Simulation summary

PBE gives Ta2O2F3 (C2/c) a lattice parameter a of 13.11 Å, a unit cell dimension b of 5.244 Å and a c of 5.757 Å.